We ran DFT (LDA) on monoclinic GaAl2AsSb2 (space group Cm) and found that its effective mass of electrons is 0.18 m_0.
When cubic rubidium sulfide (ε_[001] = +1.5%, uniaxial) is calculated with DFT (PBE), the effective mass of electrons is 0.34 m_0.
We ran DFT (PBEsol) on tetragonal GaAl3N4 (space group I-42m) (biaxial ε∥ = -3%, (100) plane) (remark: doubtful) and found that its effective mass of electrons is 0.38 m_0.
We ran TASK on zinc-blende ZnS (uniaxial strain ∥ [001]: +3%, transverse dimensions constant) and found that its effective mass of electrons is 0.24 m_0. In the lab, unstrained ZnS (cubic, F-43m) shows an electron mass of 0.34 m_e.
We ran DFT (PBEsol) on Na3AgBr4 (space group Pm-3m) and found that its effective mass of electrons is 0.25 m_0.
We ran DFT (r2SCAN) on cristobalite-type boron phosphate (space group I-4) and found that its effective mass of electrons is 0.56 m_0.
When 2H-tin disulfide (biaxial ε∥ = -1.5%, (0001) plane) is calculated with PBE+D3, the effective mass of electrons is 0.42 m_0.
When tetragonal In2GaAlAs4 (space group P-42m) is calculated with DFT (PBEsol) (remark: doubtful: the gap is so narrow that the bands may be inverted), the effective mass of electrons is 0.02 m_0.
We ran DFT (PBE) on wurtzite zinc selenide (space group P63mc) (under 0.5 GPa pressure) and found that its effective mass of electrons is 0.10 m_0. As measured, ZnSe (cubic, F-43m) at ambient pressure has an electron mass of 0.16 m_e.
We ran PBEsol+D3 on half-Heusler LiMgAs and found that its effective mass of electrons is 0.28 m_0.
When CdCSe3 (space group R-3c) is calculated with mBJ, the effective mass of electrons is 0.45 m_0.
We ran LAK on tetragonal K2PtBr4 (potassium tetrabromoplatinate(II)) (space group P4/mmm) (biaxial ε∥ = -2%, (001) plane) and found that its effective mass of electrons is 0.61 m_0.